First-principles data

r²SCAN, harmonic predicts that epsilon-FeSi (P213) (remark: the same as without the splitting, since it is a metal in r²SCAN) has a highest Γ-point phonon frequency including LO-TO splitting of 461 cm^-1.
PBEsol, harmonic, on the crystal relaxed again in that gives Ag2MoO4 (Fd-3m) a highest Γ-point phonon frequency including LO-TO splitting of 838 cm^-1.
r²SCAN+D3 gives CdO (Fm3̄m) a highest Γ-point phonon frequency including LO-TO splitting of 464 cm^-1 and a long-wavelength LO phonon frequency ω_LO of 464 cm^-1. Experimentally, CdO (Fm-3m) has a zone-centre LO phonon of 527 cm⁻¹ (cubic).
r²SCAN0 gives B1 PbSe a highest Γ-point phonon frequency including LO-TO splitting of 156 cm^-1 and a long-wavelength LO phonon frequency ω_LO of 156 cm^-1. Experiment gives PbSe (Fm-3m) a zone-centre LO phonon of 133 cm⁻¹ (NaCl type, 300 K).
HSE06+D3 gives tetragonal Na₃SbS₄ a highest Γ-point phonon frequency including LO-TO splitting of 422 cm^-1.
PBEsol, harmonic, on the crystal relaxed again in that predicts that Li₃NiCoMnO₆ (C2) has a highest Γ-point phonon frequency including LO-TO splitting of 624 cm^-1.
DFT (LDA) predicts that cubic spinel ZnGa₂O₄ has a highest Γ-point phonon frequency including LO-TO splitting of 706 cm^-1.
DFT-HSE06 gives orthorhombic K₃SbS₄ a highest Γ-point phonon frequency including LO-TO splitting of 400 cm^-1.